Simulation summary

- AlLaCaO$_4$ [I4mm]: r2SCAN effective mass of electrons 0.65 m₀
- AgCu3O2 [Cmce], -1% biaxial strain in the (001) plane: LDA mean atomic volume 13 Å³/atom